DFT results

According to r2SCAN meta-GGA, Al incorporated on the Si sublattice (Al(Si)) in HfSiO4 in I4_1/amd, No. 141 (25% Al-doped) has an a-axis length of 6.577 Å, a c-axis lattice parameter of 6.037 Å, an average bond length at the dopant site (4 nearest neighbors) of 1.734 Å and a relative change in volume per atom of 1.842 %.